DFT results

Q: What does ωB97X-D3(BJ) give for gaseous SiOCl2⁺ (doublet, cation of: dichlorooxosilicon)?
A: The harmonic wavenumber (mode 1 of 6 in ascending order) is 185 cm-1, the harmonic wavenumber (mode 2 of 6 in ascending order) is 200 cm-1, the harmonic wavenumber (mode 3 of 6 in ascending order) is 264 cm-1, the harmonic wavenumber (mode 4 of 6 in ascending order) is 536 cm-1, the harmonic wavenumber (mode 5 of 6 in ascending order) is 801 cm-1 and the harmonic wavenumber (mode 6 of 6 in ascending order) is 1006 cm-1.